First-principles data

zinc-blende-type GaN alloyed with Y at a cation fraction of 50% (stress-free, Ga$_{24}$Y$_{24}$N$_{48}$ SQS supercell, one configuration) was studied in r2SCAN+rVV10 (remark: not checked against measurements), where its a-axis lattice parameter equals 4.864 angstrom.

Within ωB97M-V with measured sublimation enthalpies, the reaction 2 Al(CH3)3(g) + 5 MoO2Cl2(g) → Mo(s) + 4 MoOCl2(g) + 2 AlCl(g) + 6 CO(g) + 9 H2(g) (remark: this method missed its lab check) is found to have a 298 K reaction enthalpy of 12.35 eV.

Within HSE06 ΔSCF, a Hf atom (bonded to 8 O at 2.03 to 2.78 Å; 3.4 Å into the amorphous HfO2 from the interface) in a stack of HfO2 on In-terminated InP(001) (remark: atoms' shifts narrowly missed their lab check; one small model of the interface; the frozen core made Hf's shifts 21% too large in test molecules) is found to have a Hf 4f core-level shift with respect to the mean binding energy in the a-HfO$_2$ interior of -0.06 eV.

one Co atom on free-standing monolayer h-BN with a divacancy (where it lands) was studied in r2SCAN+rVV10, where its q$_{Bader}$(Co) equals 0.84 e, its Hirshfeld spin moment of Co equals 2.38 μB, its total magnetisation equals 3 μB, its nearest-neighbour Co–N distance equals 1.86 angstrom and its nearest-neighbour Co–B distance equals 2.13 angstrom.

Within r2SCAN-D4//ωB97X-D3(BJ), the gas-phase dissociative ionization e⁻ + GeMe3Br → GeMe2Br + CH3⁺ + 2 e⁻ (remark: not checked against measurements) is found to have a reaction threshold energy from thermochemistry at 0 K of 13.25 eV.

ZrCp(NMe2)3 adsorbed on α-cristobalite SiO2(101) with 2.4 OSiMe3 and 2.4 OH per nm² (non-dissociative adsorption, θ = 0.61 nm⁻²) was studied in r2SCAN+rVV10 (remark: not checked against measurements; distant slab atoms move, so it may depend on the cell's size; one of several forms of this termination), where its adsorption energy, defined as E(adsorbate/surface) − E(surface) − E(free adsorbate) equals -0.77 eV.

A surface Mg atom (bonded to 3 O, and to F of the adsorbate; 0.6 Å above the adsorbate-free surface's top heavy atom) beside reacted F2 (split into 2 × F (on Mg)) on bare MgO(100) (coverage 0.71 per nm²) was studied in HSE06 ΔSCF on r2SCAN+rVV10 geometries (remark: its lab check passed, but had no case like this; its calibration, in a metal, may not carry over; other products may be lower), where its Mg 2p3/2 binding energy (referenced to the vacuum level of the adsorbate-free surface, calibrated to one measured line) equals 54.47 eV.

An In atom (bonded to 6 O at 2.11 to 2.32 Å) in amorphous In-Ga-Zn-O (In:Ga:Zn = 5:1:3) (no defects, quench #3) was studied in HSE06 on r2SCAN geometries (remark: such values missed their lab check, which had only other elements; a learned potential made the glass), where its ¹¹⁵In quadrupole coupling C_Q (eQV_zz/h) equals -177 MHz.

Within rev-vdW-DF2, interstitial N inside the layer in free-standing monolayer MoSi2N4 (remark: the same atoms are lower as another defect; such values missed their lab check) is found to have a (1+/0) CTL above the VBM of 0.01 eV, a (1+/0) CTL below the CBM of 1.76 eV, an absolute (+1/0) transition level (vacuum level = 0) of -5.57 eV, a (0/1−) CTL above the VBM of 0.71 eV, a (0/1−) CTL below the CBM of 1.06 eV and an absolute (0/-1) transition level (vacuum level = 0) of -4.88 eV.

Within ωB97M-V/C-PCM//B3LYP-D4, the aqueous cleavage of the B-O bond of B(OH)2-OH by H2O2 (keeping its O-O bond) (3 additional explicit H₂O, etchant at 1 mol L⁻¹, associative reaction path) (remark: this method missed its lab check) is found to have a free energy of the pre-reaction complex with respect to the isolated reactants at 25 °C of 22.2 kJ mol⁻¹, a ΔG of the first intermediate (adduct) vs. separated reactants at 25 °C of 65.0 kJ mol⁻¹, a Gibbs free energy of the second intermediate (adduct) relative to the separated reactants at 25 °C of 55.5 kJ mol⁻¹, a TS3 free energy vs. free reactants (B-O bond rupture, 25 °C) of 53.1 kJ mol⁻¹ and a ΔG of the product complex vs. separated reactants (25 °C) of 23.2 kJ mol⁻¹.

Within DFT (LDA), monoclinic P21/c HfO$_2$ doped with 6.25% Ti on the cation sites (film constrained in plane to the (001) net of the polar phase, biaxially strained by -3%, own lowest-energy orientation, alloy modeled by one Hf$_{30}$Ti$_2$O$_{64}$ SQS) (remark: not checked against measurements) is found to have a relative energy with respect to the ferroelectric Pca2_1 film of -47.4 meV per formula unit.

anatase TiO2 with 1 Sr for Ti and 1 O vacancy in 12 formula units (lowest arrangement found, stress-free, space group P1) was studied in DFT (PBEsol) (remark: not checked against measurements; the anatase cell is partly reconstructed), where its minimum Γ-point optical phonon wavenumber (35-atom cell, without LO/TO splitting) equals 61 cm⁻¹ and its highest Γ-point optical phonon frequency (35-atom cell, without LO-TO splitting) equals 904 cm⁻¹.

a single Co adatom on one layer of pseudomorphic Zn on Cu(111) was studied in RPBE (remark: the same calculation in r2SCAN+rVV10 missed its lab check on metal adatoms; the added element's arrangement is assumed), where its E$_{ad}$, free-atom reference (negative for exothermic adsorption) equals -2.268 eV.

Within detailed balance with unit sticking on optB88-vdW//rev-vdW-DF2, Ru(PF$_3$)$_5$ adsorbed on the Ru(0001) surface (remark: the same calculation in rev-vdW-DF2 missed its lab check on binding energies) is found to have a lg(k$_{des}$/s⁻¹) at T = 200 °C of 10.8, a lg(k$_{des}$/s⁻¹) at T = 300 °C of 11.9 and a lg(k$_{des}$/s⁻¹) at T = 400 °C of 12.7.

Within DD-PBE0 on r2SCAN geometries, one extra Zn atom in porous carbon-doped silicon oxide (SiCOH) with two methyl groups for each three Si (ensemble mean over amorphous models, lowest-energy site in each) (remark: not checked against measurements; the glass is a bond-switching model) is found to have a (2+/1+) CTL above the VBM of 4.88 eV and a (1+/0) CTL above the VBM of 4.88 eV.

Within ωB97X-D3(BJ), gaseous Cu(NMe2)⁻ (doublet, anion of: (dimethylamido)copper) is found to have a Hirshfeld charge on Cu of -0.37 e, a net Hirshfeld charge on the dimethylamide ligand of -0.63 e, a Hirshfeld spin population on the Cu atom of 0.91 and a Hirshfeld spin population on the dimethylamido ligand of 0.09.

α-PbO2-type TiO2 with 1 Zn for Ti and 2 Sb for Ti in 8 formula units (lowest arrangement found, stress-free, space group C2) was studied in HSE06 on r2SCAN+rVV10 geometries (remark: not checked against measurements; the α-PbO2-type cell's phonons weren't tested), where its computed band-gap energy equals 3.97 eV.

the H-transfer step N$_2$H$_4$(ad) + hfac(ad) → NH$_2$NH(ad) + hfacH(ad) on the (211) facet of Rh (Hhfac: hexafluoroacetylacetone (enol), hfac: hexafluoroacetylacetonate) was studied in optB88-vdW//rev-vdW-DF2 (remark: the same calculation in rev-vdW-DF2 missed its lab check; a lower minimum lies just before the saddle), where its E$_{act}$ vs. separately adsorbed reactants equals 0.32 eV.

Within HISS, Fe$_{In}$ in InP (overall spin moment 5 μB when the defect charge is 0, 4 μB when it is -1) (remark: this level is far from its measurements; this method missed its lab check) is found to have a (0/1−) CTL above the VBM of 0.41 eV and a (0/1−) CTL below the CBM of 1.32 eV. As measured, InP (F-43m) has a defect level above the valence band of 0.73 eV (for Fe, acceptor, most probable value) and a defect level below the conduction band of 0.65 eV (for Fe, deep acceptor).

Within RPBE//rev-vdW-DF2, SiH$_3$Cl_ad → SiH$_2$Cl_ad + H_ad on RhSi(011) (MnP-type, Si-terminated, axes b < a < c) (remark: not checked against measurements) is found to have a ΔE$_{rxn}$ (species adsorbed separately) of -0.97 eV.

an unsupported (211) nanosheet comprising 5 cationic layers of antipolar Pbca-Hf$_{0.5}$Zr$_{0.5}$O$_2$ (indices based on a 10.0 × 5.2 × 5.1 Å unit cell, layered Hf/Zr ordering, 4 adsorbed H$_2$O per face, 90 Å² surface cell) was studied in r2SCAN+rVV10 (remark: not checked against measurements; sensitive to the arrangement of H), where its cation sublattice layer spacing L1–L2 (L1 at the face with the higher vacuum level E$_{vac}$) equals 2.962 angstrom, its cation sublattice layer spacing L2–L3 (L1 at the face with the higher vacuum level E$_{vac}$) equals 2.948 angstrom, its cation sublattice layer spacing L3–L4 (L1 at the face with the higher vacuum level E$_{vac}$) equals 2.950 angstrom and its cation sublattice layer spacing L4–L5 (L1 at the face with the higher vacuum level E$_{vac}$) equals 2.938 angstrom.

Within DFT (r2SCAN), an O atom (bonded to 3 In; 2.86 Å from the defect) at an O vacancy holding one H (charge -1; as H on metal; the missing O was bonded to 3 In and 1 Ga; nearest metals Ga at 1.6 Å, In at 1.7 Å, In at 2.3 Å, In at 2.5 Å and Ga at 3.7 Å) in amorphous In-Ga-Zn-O (In:Ga:Zn = 3:2:1) (remark: not checked against measurements; a learned potential made the glass; it may ionize in a larger cell; metals trap two of the electrons, and in HSE06 such forms are almost never as stable as charge +1; without the cell's charged background, about 0.2 eV higher per unit of positive charge; with the core hole its sign may differ) is found to have an initial-state contribution to the O 1s binding energy shift from the average over O atoms in the defect-free film of -0.23 eV and a ΔE$_B$(O 1s, initial state) with respect to the same site in the defect-free cell of 0.08 eV.

Within scalar-relativistic CCSD(T), a free pair of neutral manganese and niobium atoms (lowest-energy state found, zero impact parameter, as a function of c.m. collision energy) (remark: not checked against measurements) is found to have an internuclear separation at closest approach for E = 100 eV of 0.988 angstrom, an internuclear separation at closest approach for E = 300 eV of 0.794 angstrom, an internuclear separation at closest approach for E = 1000 eV of 0.590 angstrom and an internuclear separation at closest approach for E = 3000 eV of 0.4091 angstrom.

Hydridodimethylaluminium adsorbed on amorphous Si3N4 with 4.3 NH2 and 4.3 NH per nm² (1.16 nm² cell) was studied in rev-vdW-DF2//r2SCAN+rVV10 (remark: not checked against measurements; one patch of a glass that a learned potential made; the slab has a lower form), where its energy of molecular adsorption, with negative values meaning bound equals -1.70 eV.